Computed values

r²SCAN gives Ca2ZnF8 [P-1, #2] an elastic constant (C11) of 130 GPa, an elastic constant (C12) of 52.2 GPa, an elastic constant (C13) of 41.7 GPa, an elastic constant (C22) of 98.7 GPa, an elastic constant (C23) of 56.3 GPa and an elastic constant (C33) of 92.0 GPa.

r²SCAN predicts that RbC2O2 [C2/m, #12] has an elastic constant (C44) of 11.9 GPa, an elastic constant (C55) of 9.5 GPa, an elastic constant (C66) of 6.7 GPa, an elastic constant (C15) of -8.5 GPa, an elastic constant (C25) of -3.2 GPa and an elastic constant (C35) of -5.2 GPa.